First-principles data

Co$_3$Pt$_5$ (P4/mmm), Pd at the Pt position (PdPt) (site 3 of 3), with 5% palladium by PBEsol+DMFT → largest lasting magnetic moment of any d shell in the paramagnetic regime 1.487 Bohr magnetons, maximum equal-time d-shell moment 1.858 Bohr magnetons
PdNiCu$_2$ (R-3m), (10-10) surface plane, 4.5 Å thick by EAM (force field) → surface formation energy 1.70 J/m^2